Simulation summary

[HSE06] HgCdSSe (R3m), uniaxially strained by -1% along [0001]: theoretical energy gap = 0.47 eV
[GW (G₀W₀@PBE)] Bi2O2Se (bismuth oxyselenide) (I4/mmm), uniaxially strained by -1.6% along [001]: theoretical energy gap = 1.05 eV